According to DFT-r2SCAN, rhombohedral Ba₂CaMg₉ in R3̄m, rhombohedral has a C11 of 40.7 GPa, a C12 of 18.8 GPa, a C13 of 17.6 GPa, a C33 of 50.7 GPa, a C44 of 11.5 GPa and a C14 of -1.0 GPa.

According to r2SCAN+rVV10, monoclinic MgSiS₃ in P2₁/m, monoclinic has a C46 of 1.0 GPa.

According to r2SCAN+U, SrCo2O4 in Pmmn has a C44 of 52.4 GPa, a C55 of 111 GPa and a C66 of 27.1 GPa.

According to r2SCAN+rVV10, triclinic C₈H₈NO₉Pr in P1̄, triclinic has a C24 of 0.7 GPa, a C25 of 6.7 GPa, a C26 of 6.3 GPa, a C34 of -9.9 GPa, a C35 of 10.5 GPa and a C36 of -5.7 GPa.

According to DFT-r2SCAN, tetragonal FeRh₄Zn₂Si in P4/mmm, tetragonal has a C11 of 364 GPa, a C12 of 141 GPa, a C13 of 163 GPa, a C33 of 331 GPa, a C44 of 109 GPa and a C66 of 90.0 GPa.

At the r2SCAN+rVV10 level, orthorhombic GeNb₃Te₆ in Pnma, orthorhombic shows a C11 of 131 GPa, a C12 of 9.9 GPa, a C13 of 31.9 GPa, a C22 of 42.6 GPa, a C23 of 10.9 GPa and a C33 of 119 GPa.

According to r2SCAN+rVV10, monoclinic Sr₅CaSe₆ in C2/m, monoclinic has a C44 of 40.0 GPa, a C55 of 40.1 GPa, a C66 of 31.8 GPa, a C15 of -11.6 GPa, a C25 of 11.5 GPa and a C35 of 0.0 GPa.

According to DFT-r2SCAN, matlockite-type praseodymium oxide chloride has a C11 of 150 GPa, a C12 of 51.5 GPa, a C13 of 60.4 GPa, a C33 of 104 GPa, a C44 of 32.9 GPa and a C66 of 58.9 GPa.

According to DFT-r2SCAN, KGa in Pnma has a C11 of 27.2 GPa, a C12 of -0.7 GPa, a C13 of 11.2 GPa, a C22 of 80.3 GPa, a C23 of 1.4 GPa and a C33 of 26.7 GPa.

At the r2SCAN+rVV10 level, monoclinic Ca₃Rh₂Bi₄ in C2/m, monoclinic shows a C46 of 6.4 GPa.

At the DFT-r2SCAN level, HgZnS2 in Pna21 shows a C44 of 20.2 GPa, a C55 of 19.5 GPa and a C66 of 22.8 GPa.

According to DFT-r2SCAN, orthorhombic LaMgGa₆ in Pmm2, orthorhombic (remark: elastically unstable) has a C11 of 91.0 GPa, a C12 of 40.6 GPa, a C13 of 59.1 GPa, a C22 of 88.0 GPa, a C23 of 56.1 GPa and a C33 of 61.8 GPa.

At the DFT-r2SCAN level, tetragonal Nd₂WC₂ in P4₂/mnm, tetragonal shows a C11 of 264 GPa, a C12 of 84.6 GPa, a C13 of 91.4 GPa, a C33 of 196 GPa, a C44 of 71.2 GPa and a C66 of 85.4 GPa.

At the DFT-r2SCAN level, tetragonal Sc₂InSi₂ in P4/mbm, tetragonal shows a C11 of 157 GPa, a C12 of 72.2 GPa, a C13 of 56.7 GPa, a C33 of 159 GPa, a C44 of 77.8 GPa and a C66 of 58.0 GPa.

According to DFT-r2SCAN, Hf4TiN5 in R-3m has a C11 of 493 GPa, a C12 of 148 GPa, a C13 of 191 GPa, a C33 of 458 GPa, a C44 of 203 GPa and a C14 of 43.0 GPa.

At the DFT-r2SCAN level, PON in I212121 shows a C44 of 62.8 GPa, a C55 of 71.8 GPa and a C66 of 53.1 GPa.